Calculated properties

When Ta₄Mn₂Si₅ [Ibam, No. 72] is calculated with r²SCAN, the Ta 5d PDOS per atom integrated over occupied states is 4.3, the mean energy of the filled tantalum 5d states measured from the Fermi level is -3.05 eV, the Mn 3d PDOS per atom integrated over occupied states is 5.9, the mean energy of the filled manganese 3d states measured from the Fermi level is -2.57 eV, the Si 3p PDOS per atom integrated over occupied states is 2.9 and the mean energy of the filled silicon 3p states measured from the Fermi level is -4.40 eV.